Q: What does scalar-relativistic MP2 give for the iron–iodine neutral-atom pair in isolation (pair energy minus the sum of the isolated-atom energies, lowest state found) (remark: not checked against measurements)?
A: The interaction energy ΔE_int at 2 Å is -0.082 eV.

Q: What does a collision-limit estimate on PBE0-D3(BJ) give for the gas-phase reaction Ca(dmae)2 → Ca(dmae) + dmae (dmae: 2-dimethylaminoethoxo) (remark: not checked against measurements)?
A: The log10 of the upper limit to the high-pressure-limit rate constant (s⁻¹) at 200 °C is -26.6, the log10 of the upper limit to the high-pressure-limit rate constant (s⁻¹) at 300 °C is -18.3 and the log10 of the upper limit to the high-pressure-limit rate constant (s⁻¹) at 400 °C is -12.5.